NaAlSi, (100) film, about 8 Å thick, with Tl for the outermost Al | PBE+D3(BJ) (remark: doubtful) | density of states within about 0.2 eV of the Fermi level: 0.365 states/eV per atom
Y₂Pd₂Pb (space group P4/mbm), (100) facet, 11.6 Å thin film | optB88-vdW | density of states within about 0.2 eV of the Fermi level: 0.542 states/eV per atom
Au₃In (space group Pmmn), (100) facet, 7.0 Å thin film | DFT-PBEsol | density of states within about 0.2 eV of the Fermi level: 0.426 states/eV per atom
Ti₃CN₂ (space group Immm), (001) facet, 18.2 Å thin film | WC | density of states within about 0.2 eV of the Fermi level: 0.372 states/eV per atom
Ti₆GaAl₅ (space group C2/m), (001) facet, 11.8 Å thin film | r2SCAN+SOC | density of states within about 0.2 eV of the Fermi level: 0.795 states/eV per atom
Nb2C (space group P-3m1), (11-20) surface, 7.8 Å film | DFT-PBEsol | density of states within about 0.2 eV of the Fermi level: 0.638 states/eV per atom
HfSTe (space group P3m1), 2D slab, 3 monolayers | rev-vdW-DF2 | density of states within about 0.2 eV of the Fermi level: 0.164 states/eV per atom
orthorhombic nickel germanide (space group Pnma), (001) facet, 8.5 Å thin film | DFT (LDA) (remark: doubtful) | density of states within about 0.2 eV of the Fermi level: 0.480 states/eV per atom
AgInSn (space group Cm), (010) facet, 4.3 Å thin film | DFT-PBEsol (remark: doubtful) | density of states within about 0.2 eV of the Fermi level: 0.581 states/eV per atom
ordered Hf₀.₅Zr₀.₅Si (space group P2₁/m), (010) facet, 7.6 Å thin film | DFT-PBE (remark: doubtful) | density of states within about 0.2 eV of the Fermi level: 0.451 states/eV per atom
Y₂AlSi₂ (space group Immm) | revPBE | density of states within about 0.2 eV of the Fermi level: 0.483 states/eV per atom
fluorite-type CoSi2 (space group Fm-3m), (111) surface, 12.3 Å film | vdW-DF-cx | density of states within about 0.2 eV of the Fermi level: 0.518 states/eV per atom